First-principles data

Compound  Theory  Remark  net atomic charge of Ru in the product from Hirshfeld population analysis [e]
the gas-phase oxidative addition RuCl4 + CH3CH2I → Ru(C2H5)Cl4I  ωB97X-V  spin-contaminated; a species has a lower, rearranged form; a species is a high-lying triplet, not what would really form  0.56